compound; symmetry; system; method; remark; lowest stable charge state [e]
rutile (titanium(IV) oxide); -; Ar_i center; DFT-HSE06; "the carriers may be the host's own; a lower state may be missing; this method missed its lab check"; 0.00
BN; F-43m; Ni on B's site; r2SCAN with HSE06 band edges; "a further charge may be stable; this method missed its lab check"; -2
zinc blende gallium monophosphide; F-43m, No. 216; Cl_P center; DFT-HSE06; "a charge may not be stable; a further charge may be stable"; -2
zinc blende gallium(III) antimonide; -; C_Ga center; DFT-HSE06; this method missed its lab check; -1
beta-trisilicon tetranitride; -; Ti_i center; r2SCAN with HSE06 band edges; "a lower state may be missing; a further charge may be stable"; -1
zinc-blende GaAs; F-43m; Pt on Ga's site; DFT-HSE06; a charge may not be stable; -2
GeSi3; P-4m2, No. 115; Li_Ge center, ordered alloy; DFT-HSE06; "a charge may not be stable; this method missed its lab check"; -2
rhombohedral YOF; R-3m; Mg on Y's site; DFT-HSE06; "a further charge may be stable; not checked against measurements"; -1
2H-WSe2; P63/mmc; Ru on W's site; DFT-HSE06; a lower state may be missing; -1
ferroelectric lithium metaniobate; -; Si_O center; DFT-HSE06; "a charge may not be stable; a further charge may be stable"; -2
antiferroelectric lead(II) zirconate; -; Sn_Pb center, 4-fold oxygen-coordinated 4g site, mean bond distance 2.50 Å; DFT-HSE06; "a charge may not be stable; the carriers may be the host's own"; -2
B-Ta2O5; C2/c; Ge on Ta's site; r2SCAN with HSE06 band edges; "a charge may not be stable; a further charge may be stable; this method missed its lab check"; -3